Calculated properties

formula & space group & case & theory & remark & result \\
\hline
adsorbed Cl atom on the Si-terminated CoSi$_{2}$(111) surface precovered with 5.4 N atoms/nm² & - & slab cell with a surface area of 1.12 nm² & optB88-vdW//rev-vdW-DF2 & the same calculation in rev-vdW-DF2 missed its lab check on clean surfaces; the surface itself rearranges; the layer rearranges into a lower form than its reference; may include a further rebuilding of the surface; the layer is metastable & energy of adsorption (negative = exothermic) -3.32 eV; ΔE$_{ads}$ relative to the clean surface (positive = weaker adsorption) -0.17 eV \\
monoclinic ZrO$_{2}$ & P2$_{1}$/c & pair made of a C substitutional on O and an Y substitutional on Zr (C$_{\mathrm{O}}$–Y$_{\mathrm{Zr}}$), charge +2, spin 1/2, on the O site with 3 Zr at a mean 2.09 Å, about C1 symmetry, nucleus: Zr with 6 O at 2.07 to 2.24 Å and 1 C at 2.31 Å, 2.31 Å from the atom with the most spin & HSE06 & - & quadrupolar coupling constant of ⁹¹Zr 37.2 MHz; quadrupolar asymmetry parameter η$_{Q}$ 0.32; spin-up minus spin-down electron count in the atom's Voronoi cell 0.117 electrons; atomic s spin population ρ$_{s}$ (PAW sphere) 0.012 electrons; l = 1 component of the spin population in the atom's PAW sphere 0.006 electrons; atomic d spin population ρ$_{d}$ (PAW sphere) 0.079 electrons \\
amorphous 5:1:3 indium-gallium-zinc oxide & - & O atom (neighbours Ga at 1.79 Å (which has 3 O), In at 2.04 Å (4 O), Zn at 2.09 Å (3 O); 1.66 Å from the defect) at an O vacancy holding one H (charge 0; as H on metal; the missing O was bonded to 1 Ga and 2 Zn; nearest metals Zn at 1.6 Å, Zn at 2.0 Å, Ga at 2.3 Å, In at 3.1 Å and Ga at 3.4 Å) & LAK on r2SCAN geometries & a learned potential made the glass; it may ionize in a larger cell; this form is never the stable one in HSE06 & s contribution to the local spin moment in the PAW sphere 0.007 electrons; p contribution to the atom's net spin in its projector augmented-wave (PAW) sphere 0.072 electrons \\
wet-chemical oxidation of the Si-H bond in a Si(SiH$_{3}$)(OH)$_{2}$-H cluster representing silicon by aqueous ClO⁻ & - & microsolvated by 3 additional H2O, c(etchant) = 1 mol/L, oxidation in multiple steps & DLPNO-CCSD(T)/CBS//B3LYP-D4 plus ωB97M-V/SMD solvation & this method missed its lab check & ΔG$_{RC}$ relative to isolated reactants (T = 25 °C) 16.9 kJ/mol; ΔG‡(TS1) vs. separated reactants (Si–O formation, 25 °C) 36.1 kJ/mol; ΔG$_{IM}$ relative to the sum of the isolated reactants (adduct intermediate, T = 25 °C) 30.4 kJ/mol; free energy of the second transition state with respect to the isolated reactants, H–O bond making, Si–H bond breaking and O–Cl bond breaking, 25 °C 63.2 kJ/mol; relative Gibbs energy of the post-reaction complex (25 °C, separated reactants as zero) -424.6 kJ/mol \\